At the DFT-HSE06 level, O vacancy in the vicinity of the a-InGaZn4O7/a-HfO2 interface (d = 1.0 Å from interface 1 into a-HfO2, first shell 2 Hf / 1 Zn) (remark: one site in one model; a charge may be bound only by the small cell) shows a M_tot (spin) for charge state +1 of 1 μ_B, a shortest Zn-Hf internuclear distance across the vacancy with the defect in charge state +1 of 3.30 Å and a largest Hirshfeld atomic magnetic moment, on Zn, in charge state +1 of 0.33 μ_B. At the DFT-HSE06 level, a Ga vacancy with added 2 H near the interface of amorphous SiO2 on amorphous InGaZnO4 (model 2) (z = 2.4 Å into amorphous InGaZnO4, with z = 0 at interface 1) (remark: one site in one model) shows a M_tot (spin) for charge state -1 of 0.00 μ_B. At the DFT-HSE06 level, a C dangling bond (backed by three Si, a C adatom over a second-layer C) near the interface of nitrided SiO2 on the polar faces of 4H-SiC (0.4 Å into the amorphous SiO2 from interface 1, the Si face, (0001), of 4H-SiC against nitrided SiO2) (remark: one site in one model) shows a M_tot (spin) for charge state +1 of 0.00 μ_B, a closest-neighbor bond length of the C atom, to another C, charge state +1 of 1.669 Å and an IAO-based partial atomic charge on C at total charge +1 of -0.65 e. According to DFT-HSE06, hydrogen interstitial embedded in the layer of an unsupported 2H-MoS2 monolayer (remark: the same atoms are lower as another defect; such sites, shapes and spins missed their lab check) has a net magnetic moment from spin at q = -1 of 2 μ_B, a d(H–Mo) to the nearest neighbour at q = -1 of 1.78 Å and a Q_B(H) at q = -1 of -0.18 e. At the DFT-HSE06 level, an O vacancy with added S near the interface of amorphous HfO2 on amorphous In3GaZn2O8 (0.5 Å into the amorphous In3GaZn2O8 from interface 1) (remark: one site in one model) shows a M_tot (spin) for charge state +2 of 0.00 μ_B, a d_min of the S atom (bond to O, q = +2) of 1.679 Å and an IAO-based partial atomic charge on S at total charge +2 of 0.00 e. At the DFT-HSE06 level, an O vacancy with added N near the interface of amorphous Al2O3 on amorphous InGaZnO4 (0.4 Å into the amorphous Al2O3 from interface 2) (remark: one site in one model) shows a M_tot (spin) for charge state +3 of 2 μ_B, a d_min of the N atom (bond to O, q = +3) of 1.228 Å, an IAO-based partial atomic charge on N at total charge +3 of -0.12 e and a largest Hirshfeld atomic magnetic moment, on N, in charge state +3 of 0.98 μ_B. According to DFT-HSE06, a dangling bond on a Si atom back-bonded to three O atoms near the interface between nitrided SiO2 and Si(001) (z = 5.9 Å into amorphous SiO2, with z = 0 at interface 1) (remark: one site in one model) has a M_tot (spin) for charge state -1 of 0.00 μ_B, a d_min of the Si atom (bond to O, q = -1) of 1.734 Å and an IAO-based partial atomic charge on Si at total charge -1 of 0.82 e. According to DFT-HSE06, O vacancy in the vicinity of the a-InGaZn4O7/a-Al2O3 interface (d = 1.3 Å from interface 2 into a-Al2O3, first shell 2 Al / 1 In) (remark: one site in one model) has a M_tot (spin) for charge state +2 of 0.00 μ_B and a shortest Al···Al separation across the vacancy, charge state +2 of 4.13 Å.